We ran DFT-PBE on Al3Ta3C5 (P6_3/mmc) (same cell size and shape as Zr3Al3C5) and found that its theoretical energy band gap is 0.00 eV.

Measurements on unstrained TiB2 (P6/mmm) find a band gap of 0 eV (a metal, no gap). We ran RPBE on AlB2-type titanium diboride (ε_biax = -3% in the (11-20) plane) and found that its theoretical energy band gap is 0.00 eV.

Experimentally, SrAl4O7 (C2/c) has an optical gap of 5.11 eV (powder, doped with 15% Dy3+, combustion synthesis, UV absorption). When SrAl4O7 (strontium dialuminate) (C2/c) (-2.4% uniaxial deformation along [100]) is calculated with DFT-PBEsol, the theoretical energy band gap is 3.80 eV.

We ran DFT-HSE06 on Mg2SrCO (P3m1) (ε_biax = -2.4% in the (10-10) plane) (remark: doubtful: the step to a band edge, which was taken from another method's bands, may not hold here) and found that its theoretical energy band gap is 0.00 eV.